| Crystal | Symmetry | Method | Formation energy from the elements [eV atom⁻¹] |
|---|---|---|---|
| monoclinic AgCaScSrTe4 | P2/m, No. 10 | DFT (r2SCAN) | -1.38 |
| tetragonal Al3Ge2ScSe2 | I4/mmm, No. 139 | SevenNet-0 (machine-learned potential) | -0.42 |